Calculated properties

Formula & Symmetry & Method & Magnetic moment per atom [μB per atom] \\
\hline
Mg3P2 & C2/m & DFT (r2SCAN) & 0.00 \\
Y$_{2}$Ni$_{9}$Ga & Cmmm, no. 65 & DFT (r2SCAN) & 0.16 \\
Lu3S3I2Br & Pmmn & DFT (PBE) & 0.00 \\
Rb$_{2}$MnPtF$_{6}$ & I4/mmm, no. 139 & DFT (r2SCAN) & 0.00 \\